WC gives intermetallic TaPd5 [C2/m, #12] a calculated band gap E_g of 0.00 eV.